Formula & Space group & System & Method & Remark & Result \\
\hline
2H-aluminum nitride & - & $\mathrm{C_{N}}$, most stable geometry for each charge state & r²SCAN & not checked against measurements & (+/0) CTL above the VBM 0.26 eV; d(E$_T$ − E$_V$)/dp, +1/0 level -5 meV/GPa; shift per unit pressure of the (+1/0) trap depth measured from the conduction band edge, E$_C$ − E$_T$ 47 meV/GPa \\
gas-phase dissociative electron attachment e⁻ + Ta(iPr)F4 → Ta(iPr)F3 + F⁻ & - & - & r²SCAN-D4//ωB97X-D3(BJ) & not checked against measurements & reaction threshold energy from thermochemistry at 0 K 2.85 eV \\
gas-phase dissociative electron attachment e⁻ + TeH(SiMe3) → Te(SiMe3)⁻ + H & - & - & CCSD(T)//ωB97X-D3(BJ) & not checked against measurements & reaction threshold energy from thermochemistry at 0 K 0.51 eV \\
CH$_3$NHCCH$_2$/Ru(0001) adsorption system & - & - & rev-vdW-DF2 & this method missed its lab check & formation energy taking CH$_4$(g), NH$_3$(g) and H$_2$(g) as reference states 1.80 eV \\
gaseous SnH3Cl & - & name: chlorotrihydridotin & ωB97X-D3(BJ) & - & Hirshfeld charge of the tin atom 0.45 e; q$_{Hirshfeld}$ per H atom -0.07 e; Hirshfeld charge of the chlorine atom -0.23 e \\
hydroxylated m-HfO$_2$(001) (7.6 bridging OH/nm²) after adsorption of 0.9 HF/nm² & - & 1.05 nm² surface cell & r²SCAN+rVV10 & - & mean Bader charge per added hydrogen atom bonded to 1 O 0.60 e; mean H-O bond distance for added H coordinated to 1 O 0.964 Å \\
clean bixbyite Y$_2$O$_3$(111) & - & reaction Y(acac)* + Hacac(g) → Y(acac)2* + H* (on O) at a top Y atom (originally bonded to 5 O), 1.94 nm² surface cell & ωB97M-V//r²SCAN+rVV10 & not checked against measurements; a state may be metastable & reaction energy of ligand uptake -2.13 eV \\
interstitial C defect in the near-interface region of a SiO$_2$/4H-SiC(1$\bar{1}$00) stack & - & 0.1 Å into the amorphous SiO2 from interface 1, bonded to 1 C + 1 O + 1 Si at charge +2, bonded to 1 C + 3 Si at charge -2 & TASK & one site in one model; one charge is only metastable; the same calculation in HSE06 missed its lab check & E(-1/-2) − E$_V$ in terms of the 4H-SiC valence band edge 3.10 eV \\
a-Al$_2$O$_3$/a-InGa$_3$Zn$_2$O$_8$ interface with a nearby oxygen vacancy & - & within a-Al$_2$O$_3$, 0.7 Å beyond interface 1, first shell of 3 Al & HISS & one site in one model; one charge is only metastable; the same calculation in HSE06 missed its lab check & defect level (+1/0) above E$_V$ of a-InGa$_3$Zn$_2$O$_8$ 4.08 eV \\
an isolated pair of neutral Si and Sc atoms & - & lowest electronic state found, head-on collision, by centre-of-mass energy & scalar-relativistic Hartree-Fock & not checked against measurements & classical turning point at 1000 eV 0.4359 Å; classical turning point at 3000 eV 0.2789 Å \\
Rh & Fm-3m & free-standing 1.35 nm thick (110) film, 10 atomic layers & PBEsol on rescaled r²SCAN geometries & this method missed its lab check on elements' work functions & WF 4.80 eV \\
SiO$_2$(101) (α-cristobalite, single SiOH: 4.9 nm⁻²) & - & Hf atom (in C10H25HfN2O; bonded to O and 2 N, and to 2 O of the surface) of the adsorbed product of the step O-Hf(NEtMe)3* + tBuOH → O-Hf(NEtMe)2(OtBu)* + HNEtMe (earlier: Hf(NEtMe)4 binds at O-H and loses NEtMe as HNEtMe), adsorption density 0.61 nm⁻² & r²SCAN on r²SCAN+rVV10 geometries & the product may have lower forms & ground-state partial charge on Hf from Bader analysis 2.48 e; Q$_{Bader}$ of Hf (final state, incl. core-hole charge) 2.54 e; number of electrons gained by the adsorbate on core-hole formation from Bader analysis, which overestimates the charge transfer 0.21 \\